DFT results

At the PBEsol on HSE06 geometries level, a vacant Ga site paired with O replacing N in gallium mononitride (charge -1, spin 1/2, about C1 symmetry, nucleus: Ga with 4 N at 1.92 to 1.95 Å, 1.92 Å from the atom with the most spin) (remark: the isotropic part lacks core polarization) shows an isotropic hyperfine parameter a(⁶⁹Ga) of -78.5 MHz and a Ga-69 dipolar hyperfine constant A<sub>dip</sub> (A∥ = A<sub>iso</sub> + 2A_dip) of 0.59 MHz.